Simulation summary

Zr3C2N (P6322) was studied in r2SCAN (remark: doubtful: it includes the strain energy of another functional's geometry), where its mixing energy relative to ZrN and ZrC in the P63/mmc structure equals 12.13 meV/atom.